Calculated properties

According to DFT-r2SCAN, orthorhombic Ti₄CP₂ [Pbam, orthorhombic] (remark: metallic, and in good metals electrons carry most of the heat) has a Pugh's ductility index (B/G) of 1.77, a longitudinal wave velocity of 7.94 km s⁻¹, a shear-wave speed cs of 4.51 km s⁻¹, an average sound velocity of 5.01 km s⁻¹, a Debye temperature of 615 K and a κL,min of 1.6 W m⁻¹ K⁻¹.

At the DFT-r2SCAN level, monoclinic SnGa₃Pt₂Ca₂ [Cm, monoclinic] (remark: metallic, and in good metals electrons carry most of the heat) shows a Pugh's ductility index (B/G) of 1.88, a longitudinal wave velocity of 3.93 km s⁻¹, a shear-wave speed cs of 2.19 km s⁻¹, an average sound velocity of 2.44 km s⁻¹, a Debye temperature of 268 K and a κL,min of 0.63 W m⁻¹ K⁻¹.

According to DFT-r2SCAN, tetragonal RuHf₂Ge₂ [P4/mbm, tetragonal] (remark: metallic, and in good metals electrons carry most of the heat) has a Pugh's ductility index (B/G) of 2.11, a longitudinal wave velocity of 4.93 km s⁻¹, a shear-wave speed cs of 2.65 km s⁻¹, an average sound velocity of 2.96 km s⁻¹, a Debye temperature of 343 K and a κL,min of 0.86 W m⁻¹ K⁻¹.

According to DFT-r2SCAN, orthorhombic NiTaB₂ [Pnma, orthorhombic] (remark: metallic, and in good metals electrons carry most of the heat) has a Pugh's ductility index (B/G) of 1.53, a longitudinal wave velocity of 7.02 km s⁻¹, a shear-wave speed cs of 4.15 km s⁻¹, an average sound velocity of 4.60 km s⁻¹, a Debye temperature of 647 K and a κL,min of 1.9 W m⁻¹ K⁻¹.

At the DFT-r2SCAN level, Sc3MgCu4 [R-3m] (remark: metallic, and in good metals electrons carry most of the heat) shows a Pugh's ductility index (B/G) of 1.91, a longitudinal wave velocity of 5.44 km s⁻¹, a shear-wave speed cs of 3.02 km s⁻¹, an average sound velocity of 3.37 km s⁻¹, a Debye temperature of 393 K and a κL,min of 0.99 W m⁻¹ K⁻¹.

According to r2SCAN+U, monoclinic MnCa₅O₆ [C2/m, monoclinic] has a Pugh's ductility index (B/G) of 1.58, a longitudinal wave velocity of 7.86 km s⁻¹, a shear-wave speed cs of 4.61 km s⁻¹, an average sound velocity of 5.11 km s⁻¹, a Debye temperature of 642 K and a κL,min of 1.7 W m⁻¹ K⁻¹.

At the DFT-r2SCAN level, Nowotny phase Nb₅Si₃N (remark: metallic, and in good metals electrons carry most of the heat) shows a Pugh's ductility index (B/G) of 1.68, a longitudinal wave velocity of 7.38 km s⁻¹, a shear-wave speed cs of 4.25 km s⁻¹, an average sound velocity of 4.72 km s⁻¹, a Debye temperature of 576 K and a κL,min of 1.5 W m⁻¹ K⁻¹.

According to DFT-r2SCAN, cubic SnCu₃Ba₄O₉ [Pm3̄n, cubic] has a Pugh's ductility index (B/G) of 2.10, a longitudinal wave velocity of 5.54 km s⁻¹, a shear-wave speed cs of 2.99 km s⁻¹, an average sound velocity of 3.34 km s⁻¹, a Debye temperature of 403 K and a κL,min of 1.1 W m⁻¹ K⁻¹.

At the DFT-r2SCAN level, tetragonal Ir₂Nb₂La [I4/mmm, tetragonal] (remark: metallic, and in good metals electrons carry most of the heat) shows a Pugh's ductility index (B/G) of 2.89, a longitudinal wave velocity of 4.51 km s⁻¹, a shear-wave speed cs of 2.20 km s⁻¹, an average sound velocity of 2.47 km s⁻¹, a Debye temperature of 265 K and a κL,min of 0.65 W m⁻¹ K⁻¹.

According to DFT-r2SCAN, Ca4PtCu3 [Pmm2] (remark: metallic, and in good metals electrons carry most of the heat) has a Pugh's ductility index (B/G) of 1.95, a longitudinal wave velocity of 3.99 km s⁻¹, a shear-wave speed cs of 2.20 km s⁻¹, an average sound velocity of 2.46 km s⁻¹, a Debye temperature of 256 K and a κL,min of 0.57 W m⁻¹ K⁻¹.

At the DFT-r2SCAN level, pyrite-type GeN₂ shows a Pugh's ductility index (B/G) of 1.10, a longitudinal wave velocity of 9.64 km s⁻¹, a shear-wave speed cs of 6.18 km s⁻¹, an average sound velocity of 6.79 km s⁻¹, a Debye temperature of 989 K and a κL,min of 2.9 W m⁻¹ K⁻¹.

According to r2SCAN+U+rVV10, elpasolite cesium sodium iron chloride has a Pugh's ductility index (B/G) of 1.68, a longitudinal wave velocity of 3.76 km s⁻¹, a shear-wave speed cs of 2.16 km s⁻¹, an average sound velocity of 2.40 km s⁻¹, a Debye temperature of 238 K and a κL,min of 0.50 W m⁻¹ K⁻¹.